First-principles data

Within a mean-field microkinetic model on r²SCAN+rVV10//rev-vdW-DF2 (worse than guessing on published processes), thermal ALD of Ru on Ru(0001) from Ru(acac)3, then Al(CH3)3 (doses: 10 Pa for 2 s then 100 Pa for 10 s, with 5 s purges, acac: acetylacetonate) (remark: this model missed its lab check; the model has no sink for the precursor's carbon, so any that stays limits growth; no growth of Ru, with solid C favoured; that may be false, as this functional puts deposition too far uphill; not yet steady) is found to have a net Ru GPC at 100 °C of 0.00 atoms/nm² and a net Ru GPC at 300 °C of 0.00 atoms/nm².